Computed values

- CdZn3S2Te2 (space group Cmm2), P2 order: PBEsol energy relative to the Cmm2 order -0.001 meV/atom